{"formula": "monolayer of WSe2", "case": "one impact of a neutral 25 eV Ar atom, incident along the normal, aimed at a point 0.1 Å from the highest W atom, on a line that passes 1.84 Å from Se at the top and 1.87 Å from Se at the top, slab at 0 K", "xc": "r2SCAN molecular dynamics", "remark": "one trajectory, not a mean", "kinetic energy of the remaining atoms at the end of the simulation (313 fs) [eV]": 5.60, "ΔE_pot(t_end = 313 fs) [eV]": 12.67, "energy lost to the surrounding solid (modeled as damping) by the end of the simulation at 313 fs [eV]": 0.84}
{"formula": "monolayer of WS2", "case": "one impact of a neutral 15 eV Ar atom, incident along the normal, aimed at a point 0.1 Å from the highest W atom, on a line that passes 1.77 Å from S at the top and 1.80 Å from S at the top, slab at 0 K", "xc": "r2SCAN molecular dynamics", "remark": "one trajectory, not a mean", "kinetic energy of the remaining atoms at the end of the simulation (525 fs) [eV]": 6.32, "ΔE_pot(t_end = 525 fs) [eV]": 2.14, "energy lost to the surrounding solid (modeled as damping) by the end of the simulation at 525 fs [eV]": 1.26}